First-principles data

interstitial C segregated to the (112)[1-10] STGB of C11b-structured WSi2, 0.82 nm² per solute atom / r²SCAN (remark: not checked against measurements) / change in ideal work of separation per segregant atom, Rice-Wang thermodynamic model, segregant remaining at its as-fractured site (negative if embrittling): -0.92 eV / change in the Griffith work of interfacial separation due to the solute (solute left at the site where cleavage finds it): -0.18 J/m^2 / E_seg^FS of an interstitial solute from bulk WSi2, solute kept at its as-cleaved position (negative = bound): -3.21 eV
tetragonal tantalum trialuminide (No. 139), (211) face, outer planes as cut: Ta/Al/Al/Al at depths of 0.0/0.4/0.8/1.3 Å, axes: 3.8 × 3.8 × 8.6 Å / r2SCAN+rVV10//rev-vdW-DF2 (remark: not checked against measurements) / E_vac − EF: 3.87 eV; vs observed: Al3Ta (phase not stated): work function = 3 eV (1500 K, approximate)
melt-quenched amorphous InGaZnO4 (quench rate 3 K/ps), O atom (bonded to 3 Ga; 2.92 Å from the defect) at an O vacancy (charge +2; the missing O was bonded to 3 Ga; nearest metals Ga at 1.7 Å, Ga at 2.1 Å, Ga at 2.7 Å, Ga at 2.7 Å and In at 3.3 Å) / r²SCAN (remark: not checked against measurements; a learned potential made the glass; includes a lasting rearrangement of the glass; without the cell's charged background, about 0.2 eV higher per unit of positive charge; with the core hole its sign may differ) / O 1s BE shift (initial state only) vs. mean O BE of the defect-free film: 0.20 eV / initial-state O 1s core-level binding energy shift relative to the same atom in the defect-free structure: -0.01 eV
α-cristobalite SiO2(101) with 4.9 OCH3 per nm², recoil ejection of CH3 from the surface, individual trajectory after a 6.186 eV surface-normal kick toward the vacuum on CH3 as a whole, linked to the slab by 1 C–O bond, its C located 1.02 Å below the uppermost atom, 1.63 nm² cell at 0 K / r2SCAN molecular dynamics / net spin moment inside the atomic spheres of the CH3 at 6.09 fs: 0.00 μB / net spin moment inside the atomic spheres of the CH3 at 13.88 fs: 0.00 μB / net spin moment inside the atomic spheres of the CH3 at 23.36 fs: 0.00 μB / net spin moment inside the atomic spheres of the CH3 at 38.75 fs: 0.26 μB / net spin moment inside the atomic spheres of the CH3 at 65.75 fs: 0.40 μB / net spin moment inside the atomic spheres of the CH3 at 109.25 fs: 0.43 μB
amorphous In2O3, O atom (bonded to 4 In at 2.08 to 2.41 Å), quenched, defect-free, sample ID 4 / r2SCAN with semicore states (remark: such values missed their lab check; a learned potential made the glass) / ¹⁷O quadrupole coupling C_Q (eQV_zz/h): -2.98 MHz
clean Cu(111), reaction phenol → OPh* + H* (by O-H scission), 0.88 nm² surface unit cell, gas-phase pressure of 10 Pa / transition-state theory on rev-vdW-DF2//r2SCAN+rVV10 (remark: this method missed its lab check on sticking probabilities; assumes that the H is carried off) / log10 of the net rate per site in s⁻¹ at 150 °C, for this reaction in the absence of competing ones: -1.1 / log10 of the net rate per site in s⁻¹ at 250 °C, for this reaction in the absence of competing ones: -0.9 / log10 of the net rate per site in s⁻¹ at 350 °C, for this reaction in the absence of competing ones: -0.8 / log10 of the net rate per site in s⁻¹ at 450 °C, for this reaction in the absence of competing ones: -0.7
the reaction MoOCl4* → MoCl4* + O* on Mo(321) / r2SCAN+rVV10//rev-vdW-DF2 (remark: the same calculation in rev-vdW-DF2 missed its lab check; it probably has a faster way to split; only an estimate, as no saddle converged; further bonds break past the saddle) / ETS − EIS, with the adsorbed reactant as initial state: 0.32 eV / transition-state energy relative to the gas-phase reactant: -7.27 eV
one H substituting for O in amorphous In-Ga-Zn oxide (In:Ga:Zn = 5:1:3), EF = E_CBM, μ referenced to ½O2 and ½H2 / HSE06 (relaxed in HSE06) (remark: a learned potential made the glass; not checked against measurements; some of its traps are shallow in r2SCAN, and may ionise in a larger cell) / standard deviation of the formation energy over sites, charge state -1: 0.36 eV